crystal & space group & case & theory & remark & γ$_{surf}$ [J/m^2] \\
\hline
MgCu4P2 & P42/mnm & (001) surface, 3.7 Å film & HSE06 & doubtful: it includes the strain energy of another functional's geometry & 0.74 \\
CoFe$_{4}$Zr$_{5}$ & P4/mmm, no. 123 & (1 1 0)-oriented surface, 8.8-Å-thick slab & MACE-MPA-0 (machine-learned potential) & - & 1.77 \\
Ag$_{2}$BGaO$_{4}$ & I$\bar{4}$, no. 82 & (1 0 0)-oriented surface, 4.8-Å-thick slab & PBEsol & - & 0.67 \\
ZrTiAs2 & P63mc & (11-20) surface, 9.2 Å film & HSE06 & doubtful: it includes the strain energy of another functional's geometry & 1.50 \\
Pb5SSe2Te2 & I4mm & (110) surface, 8.8 Å film & HSE06 & - & 0.18 \\
CeCrS$_{3}$ & Pnma, no. 62 & (0 1 0)-oriented surface, 7.4-Å-thick slab & PET-OMat-S (machine-learned potential) & - & 0.70 \\
C$_{2}$TaTi & P$\bar{3}$m1, no. 164 & (10$\bar{1}$0)-oriented surface, 3.6-Å-thick slab & PBEsol & - & 3.22 \\
InNiTiZn & F$\bar{4}$3m, no. 216 & (1 1 0)-oriented surface, 4.4-Å-thick slab & LDA & doubtful: it includes the strain energy of another functional's geometry & 1.43 \\
MnO$_{8}$Sb$_{2}$Sn & Cmmm, no. 65 & (0 1 0)-oriented surface, 3.4-Å-thick slab & LDA & not the ground state; doubtful: it includes the strain energy of another functional's geometry & 0.89 \\
RbCo3O6 & C2/m & (010) surface, 8.4 Å film & PET-OMat-S (machine-learned potential) & - & 0.90 \\
Ag$_{2}$Se$_{3}$Sn & Cmc2$_{1}$, no. 36 & (0 1 0)-oriented surface, 7.3-Å-thick slab & PET-OMat-S (machine-learned potential) & - & 0.10 \\
NiRh$_{5}$ & P4/mmm, no. 123 & (1 1 0)-oriented surface, 3.8-Å-thick slab & BEEF-vdW & doubtful: it includes the strain energy of another functional's geometry & 2.33 \\
CuCoS2 & R-3m & (11-20) surface, 8.3 Å film & PBEsol & - & 0.80 \\
GaNTi$_{6}$ & R$\bar{3}$, no. 148 & (11$\bar{2}$0)-oriented surface, 11.5-Å-thick slab & mBEEF & doubtful: it includes the strain energy of another functional's geometry & 2.26 \\
Ca4IrCu & C2/c & (001) surface, 8.0 Å film & r2SCAN & - & 0.72 \\
Al$_{4}$Ni & I4/mmm, no. 139 & (1 1 0)-oriented surface, 5.9-Å-thick slab & PBEsol & - & 1.44 \\
SrGeF6 & Fm-3m & (110) surface, 11.9 Å film & PET-MAD-S 1.6 (machine-learned potential) & - & 0.60 \\
CuIn$_{2}$Sn$_{2}$ & C2/c, no. 15 & (1 1 0)-oriented surface, 11.2-Å-thick slab & r2SCAN & doubtful: it includes the strain energy of another functional's geometry & 0.45 \\
AlGa$_{3}$InP$_{5}$ & Cm, no. 8 & (0 1 0)-oriented surface, 7.8-Å-thick slab & PBEsol+D3(BJ) & doubtful: it includes the strain energy of another functional's geometry & 1.10 \\
WPt3Cu2 & P4/mmm & (101) surface, 5.4 Å film & LDA & doubtful: it includes the strain energy of another functional's geometry & 2.70 \\
CuSeY$_{2}$ & Cmcm, no. 63 & (1 0 0)-oriented surface, 3.9-Å-thick slab & LDA & doubtful: it includes the strain energy of another functional's geometry & 1.39 \\
As$_{2}$Nb & C2/m, no. 12 & (1 0 0)-oriented surface, 16.3-Å-thick slab & r2SCAN & - & 1.56 \\
Sc2CoSi2 & C2/m & (010) surface, 3.9 Å film & LDA & doubtful: it includes the strain energy of another functional's geometry & 2.27 \\
AgGaSTe & Cc, no. 9 & (0 1 0)-oriented surface, 12.7-Å-thick slab & MACE-MPA-0 (machine-learned potential) & - & 0.23 \\
AgCu$_{5}$Pt$_{4}$ & P4/mmm, no. 123 & (1 0 1)-oriented surface, 5.4-Å-thick slab & r2SCAN & - & 1.88 \\
MoV & Fd$\bar{3}$m, no. 227 & (1 1 0)-oriented surface, 10.8-Å-thick slab & r2SCAN & - & 2.91 \\
AsCeORu & P4/nmm, no. 129 & (1 0 0)-oriented surface, 12.2-Å-thick slab & MACE-MPA-0 (machine-learned potential) & - & 1.33 \\
Au$_{3}$BiInSb & P2$_{1}$/m, no. 11 & (0 1 0)-oriented surface, 6.1-Å-thick slab & AM05 & doubtful: it includes the strain energy of another functional's geometry & 0.75 \\
Al$_{7}$La$_{6}$ & R$\bar{3}$m, no. 166 & (10$\bar{1}$1)-oriented surface, 14.9-Å-thick slab & BLYP & doubtful: it includes the strain energy of another functional's geometry & 0.71 \\
Nb$_{2}$Pd & I4/mcm, no. 140 & (1 0 1)-oriented surface, 4.0-Å-thick slab & AM05 & doubtful: it includes the strain energy of another functional's geometry & 2.29 \\
FInO$_{3}$Se & P$\bar{1}$, no. 2 & (0 0 1)-oriented surface, 13.1-Å-thick slab & vdW-DF3-opt1 & doubtful: it includes the strain energy of another functional's geometry & 0.43 \\
AsCoNi & F$\bar{4}$3m, no. 216 & (1 1 0)-oriented surface, 5.7-Å-thick slab & PET-OMat-S (machine-learned potential) & - & 1.36 \\